Computed values

## Rb₄BiSbCl₁₂ (space group R3̄)
r²SCAN+rVV10 results
ρ: 3.42 g cm⁻³
formation energy with respect to competing phases: 11 meV/atom
cohesive energy per atom: 3.03 eV per atom